First-principles data

compound & system & method & remark & result \\
\hline
silicon at a Σ = 17 (410)[001] symmetrical tilt boundary in an fcc copper bicrystal & 1 solute atom per 0.79 nm² & r2SCAN meta-GGA & only its sign was checked against measurements & Rice-Wang strengthening energy per solute atom (positive = strengthening, negative = embrittling), solute left at its as-cleaved site 0.00 eV; ΔW$_{sep}$ (solute at its as-cleaved surface site) 0.00 J m-2 \\
NH$_{3}$ adsorbed on Ru/Si-terminated CsCl-type RuSi(110) & 0.97 nm² surface supercell & rev-vdW-DF2 & not checked against measurements & E$_{ads}$ per adsorbate at 1.0 nm⁻² (average, negative = bound) -0.99 eV; E$_{ads}$ per adsorbate at 2.1 nm⁻² (average, negative = bound) -0.91 eV; E$_{ads}$ per adsorbate at 3.1 nm⁻² (average, negative = bound) -0.84 eV; E$_{ads}$ per adsorbate at 4.1 nm⁻² (average, negative = bound) -0.79 eV; E$_{ads}$ per adsorbate at 5.1 nm⁻² (average, negative = bound) -0.67 eV; E$_{ads}$ per adsorbate at 6.2 nm⁻² (average, negative = bound) -0.58 eV \\
hydrogen-terminated silicon (100)-(2×1) with one hydrogen atom at each end of every dimer & band of the antisymmetric Ru-C stretch of CH bonded to two C and Ru (mixed with the skeletal bend at CH bonded to two C and Ru; one mode per cell) at the reacting site after the step Si-H* + RuCp2 → Si-Ru(C5H5)* + CpH, 1.2 nm² supercell & r²SCAN+rVV10 & not checked against measurements; this method's intensities are noisy on Si and Ge, and weak ones by twofold or more; the product may have lower forms & IR band intensity per simulation cell (electric field along the surface normal) 1.8 km/mol \\
thermal ALD of RhSi on Si-terminated MnP-type RhSi(011) (axes b < a < c) from Rh(C2H4)2Cp, then SiH3CH3 & doses: 10 Pa for 2 s then 100 Pa for 10 s, with 5 s purges & a mean-field microkinetic model on r²SCAN+rVV10//rev-vdW-DF2 (worse than guessing on published processes) & this model missed its lab check; the model has no sink for the precursor's carbon, so any that stays limits growth; no growth of RhSi, with solid C favoured; that may be false, as this functional puts deposition too far uphill; not yet steady & net Rh atom uptake per ALD cycle at 200 °C 0.00 atoms/nm²; net Si atom uptake per ALD cycle at 200 °C 0.00 atoms/nm² \\
O in an interstitial site at the commensurate RuAl(110)/TiN(111) interface with Ti termination on the TiN side & solute coverage 1 atom per 1.64 nm², 13:21 coincidence cell, 11.3° rotation, TiN strained 1.7% and -1.2% & GGA-PBEsol & not checked against measurements; an idealized interface, with no sites tried inside the TiN & minimum segregation energy over all sites, referenced to an interstitial site in bulk RuAl (negative = attractive) -2.33 eV \\
(0001) facet of wurtzite-type ZnO bearing 5.6 bridging hydroxyl (OH) groups per square nanometer & reaction Hf(NMe2)4 → Hf(NMe2)3* + NMe2* (with further changes of bonds; Hf(NMe2)4 = tetrakis(dimethylamido)hafnium), 1.08 nm² slab cell, gas phase at 10 Pa & transition-state theory on HSE06-D3(BJ)//r²SCAN+rVV10 & r2SCAN+rVV10 missed its lab check on sticking probabilities; crowded by its periodic images; the polar slab has an unscreened field; the saddle may be that of another motion; with estimated vibrations & lg of the reactive collision probability at the surface at 250 °C 0.0 \\
the reaction CH2N* → CH2* + N* on Ir(111) & - & r²SCAN+rVV10//rev-vdW-DF2 & not checked against measurements & reaction energy E$_{rxn}$, non-interacting separate adsorbates 0.11 eV \\
Pca2₁ Hf$_{0.5}$Zr$_{0.5}$O$_{2}$ with 9.38% Ti on the cation sites & fully relaxed (zero stress), one Zr$_{15}$Hf$_{14}$Ti$_{3}$O$_{64}$ SQS realization, single ferroelectric domain, Voigt axes 1 ∥ long lattice vector and 3 ∥ P counted from fluorite & r²SCAN+rVV10 & not checked against measurements & e33 piezoelectric coefficient -2.42 C/m²; e31 piezoelectric coefficient -3.63 C/m²; e32 piezoelectric coefficient -2.66 C/m²; e15 piezoelectric coefficient -0.53 C/m²; e24 piezoelectric coefficient 0.58 C/m² \\
elementary step AlH$_{2}$(CH$_{3}$)* → AlH(CH$_{3}$)* + H* on the Al-terminated (110) surface of γ-TiAl & - & harmonic transition-state theory on rev-vdW-DF2 & this method missed its lab check on barriers & log10 of the forward rate constant in s⁻¹ at 200 °C 12.3; log10 of the forward rate constant in s⁻¹ at 300 °C 12.3; log10 of the forward rate constant in s⁻¹ at 400 °C 12.3; log10 of the reverse rate constant in s⁻¹ at 300 °C, per site at unit coverages 8.9; log₁₀ of the surface reaction probability per collision from the gas phase at 300 °C 0.0 \\
gas-phase ion-pair formation e⁻ + RuCp(SiH3)(CO) → RuCp(SiH3)⁻ + CO⁺ + e⁻ & - & r²SCAN-D4//ωB97X-D3(BJ) & not checked against measurements; a ground state's spin is unsure & reaction threshold energy from thermochemistry at 0 K 15.86 eV \\
gaseous ZnMe(CH2Ph) & - & PBE0-D3(BJ) & - & shortest Zn–C bond distance between the central atom and a ligand 1.925 angstrom; longest Zn-C bond length, centre to ligand 1.948 angstrom; central Zn atomic charge from intrinsic atomic orbitals 1.18 e; net atomic charge of the central zinc atom by Bader partitioning 0.82 e \\
amorphous In-Ga-Zn oxide (In:Ga:Zn = 2:2:1) & O atom (bonded to 2 In, 1 Ga and 1 Zn; 3.63 Å from the defect) at interstitial H (charge -1; as H on metal; nearest metals Zn at 1.9 Å, In at 1.9 Å, In at 2.1 Å, In at 3.2 Å and In at 3.3 Å) & LAK on r²SCAN geometries & such values missed their lab check; a learned potential made the glass; usually not the lowest form at this charge & ¹⁷O quadrupole coupling C_Q (eQV_zz/h) -0.86 MHz \\